When ordered Ba2.5Ca0.5Mg2(101) surface [P4/mmm, No. 123] (12.7 Å thick) is calculated with r2SCAN+SOC (remark: doubtful: it includes the strain energy of another functional's geometry), the γ_surf is 0.49 J m⁻².

We ran r2SCAN on a neutral missing Hf atom in HfAuAl [P6_3/mmc, No. 194] (36-site supercell) and found that its DOS within ~0.4 eV of E_F is 0.509 states/eV per atom.

We ran PBEsol on In substituting for Nb in a sheet of NbOBr2 (1 in 8) and found that its substitution energy is 2.56 eV.

We ran LDA on AlGa3N2PSb [Imm2] and found that its computed band-gap energy is 0.00 eV.